We ran r2SCAN on tetragonal Cd₂SnSiAs₄ [I4̄2m] (+3.6% uniaxial strain along [100]) and found that its lowest optical phonon at the zone centre (negative if imaginary) is 49.12 cm⁻¹.